the Si vacancy on Si-terminated CrB-type ZrSi(010), ideal cut, lowest-energy termination
functional: r²SCAN
remark: not checked against measurements
300 °C effective formation energy referred to the bulk crystal at stoichiometry: 1.50 eV

silicon vacancy defect on the (011)-oriented surface of MnP-type RhSi terminated by Si atoms, bulk-truncated surface, most stable termination
functional: PBEsol
remark: not checked against measurements
300 °C effective formation energy referred to the bulk crystal at stoichiometry: 1.31 eV

TaSi₂ (P6₂22), substitutional Si on the Ta sublattice paired with a single Ta vacancy
functional: RPBE
remark: the same calculation in r2SCAN missed its lab check on diffusion in compounds
effective E_f of the defect in stoichiometric material at 300 °C: 4.52 eV

the Al adatom on Al/Sc-terminated C15 Al2Sc(110), ideal cut, lowest-energy termination
functional: RPBE
remark: not checked against measurements; uses lower magnetic states in which it wasn't relaxed; this ideal face wouldn't be stable in equilibrium
300 °C effective formation energy referred to the bulk crystal at stoichiometry: -0.09 eV